Calculated properties

gas-phase abstraction Cu(P(CH3)3)(acac) + Cl → Cu(CH3C(O)CHC(CH2)O)(P(CH3)3) + HCl, acac: acetylacetonate
functional: ωB97M-V//ωB97X-D3(BJ)
remark: this method missed its lab check on transition metals' reaction enthalpies
reaction enthalpy at 298 K: -35.0 kJ/mol
Gibbs energy of reaction at 100 °C and 1 bar: -44.1 kJ/mol
Gibbs energy of reaction at 200 °C and 1 bar: -47.0 kJ/mol
Gibbs energy of reaction at 300 °C and 1 bar: -50.0 kJ/mol
Gibbs energy of reaction at 400 °C and 1 bar: -53.0 kJ/mol

YAG (Y3Al5O12) (Ia-3d), Se on O's site
functional: DFT-HSE06
distance from the Se atom to its nearest neighbour, Al (charge 0): 2.19 Å
displacement of the Se atom from the lattice site (charge 0): 0.32 Å

gaseous TiOF2, name: difluorooxotitanium
functional: binary-encounter-Bethe (BEB) theory on G0W0 levels//ωB97X-D3(BJ)
remark: not checked against measurements
electron-impact ionization rate coefficient (Maxwellian electrons, kT = 2 eV): 4.3e-17 m³/s
electron-impact ionization rate coefficient (Maxwellian electrons, kT = 3 eV): 5.7e-16 m³/s
electron-impact ionization rate coefficient (Maxwellian electrons, kT = 5 eV): 5.3e-15 m³/s
electron-impact ionization rate coefficient (Maxwellian electrons, kT = 10 eV): 3.6e-14 m³/s

WN (Pm-3m), dissolved Os, rich limits set by the pure elements or spontaneous vacancies, ignoring other compounds
functional: optB86b-vdW on r²SCAN geometries
remark: not checked against measurements; a lower, disordered structure isn't counted; a lower resting form isn't counted; this route is in doubt
equilibrium activation energy of diffusion as an interstitial, from its most stable site (W-rich): 5.50 eV
equilibrium activation energy of diffusion as an interstitial, from its most stable site (N-rich): 6.58 eV

baddeleyite (ZrO2), Ni_{Zr} center, charge +2, spin 1, about C1 symmetry, nucleus: O with 3 Zr at 2.03 to 2.21 Å, 2.79 Å from the atom with the most spin
functional: DFT-HSE06
remark: a lower, rearranged state exists; the sign means little, as η is near 1
quadrupole coupling eQVzz/h of ¹⁷O: -1.13 MHz
field-gradient asymmetry η: 0.93

zinc blende GaP, Pd_{i} center
functional: DFT-r2SCAN
Bader charge of the Pd atom (defect charge 0): -0.23 e

a-In–Ga–Zn–O with cation ratio In:Ga:Zn = 1:4:1, O atom (bonded to 2 In, 1 Ga and 1 Zn; 3.77 Å from the defect) at an O vacancy holding one H (charge -1; as H on metal; the missing O was bonded to 2 Ga; nearest metals Ga at 1.9 Å, Ga at 2.3 Å, Zn at 2.6 Å, Ga at 2.9 Å and Zn at 3.0 Å)
functional: HSE06 on r²SCAN geometries
remark: such values missed their lab check; a learned potential made the glass; metals trap two of the electrons, and in HSE06 such forms are almost never as stable as charge +1
quadrupole coupling C_Q of ¹⁷O: -2.75 MHz

the aqueous reaction Si(OH)2(CH3)(OSiH3) + S(O)2(OH)(OOH) → Si(OH)2(OCH3)(OSiH3) + H2SO4, undissociated molecules at 1 mol/L in pure water, no explicit solvent
functional: DLPNO-CCSD(T)/CBS//B3LYP-D4 plus ωB97M-V/SMD solvation
remark: checked against only a few measurements
Gibbs energy of reaction at 25 °C: -356.4 kJ/mol